Simulation summary

Li<sub>2</sub>Sn<sub>5</sub> (space group P4/mbm, no. 127) | r2SCAN meta-GGA (remark: doubtful: it includes the strain energy of another functional's geometry) | E<sub>form</sub> -0.2 eV/atom